With r2SCAN+SOC, we obtain for Ca2YCu9 (C2/m) a density of states within about 0.4 eV of the Fermi energy of 0.482 states/eV per atom.

Calculations on Ir₂Ti (Fd-3m) with r2SCAN-L yield a density of states within about 0.4 eV of the Fermi energy of 1.261 states/eV per atom.

With HISS, we obtain for Pt substituting for Ni in ScTiNi2 (P4/mmm) (6.25% Pt) a density of states within about 0.4 eV of the Fermi energy of 0.502 states/eV per atom.

Calculations on a neutral C interstitial in CaCo3B2 (P6/mmm) (36-atom cell) with HLE17 yield a density of states within about 0.4 eV of the Fermi energy of 0.434 states/eV per atom.